Calculations on Sn2Ba3S7 (I4/mmm) with PET-OMat-S (machine-learned potential) (remark: without LO-TO splitting) yield a highest phonon wavenumber at q = 0 (without LO–TO splitting) of 329 cm-1.
With r2SCAN, we obtain for AlZnPd3Ca (P2/m) (same cell size and shape as CaNi3ZnAl) (remark: without LO-TO splitting) a highest phonon wavenumber at q = 0 (without LO–TO splitting) of 426 cm-1.